Computed values

With DFT-r2SCAN, we obtain for RbSnIO₆ in P312, no. 149 a net spin moment of 0.0 Bohr magnetons per atom.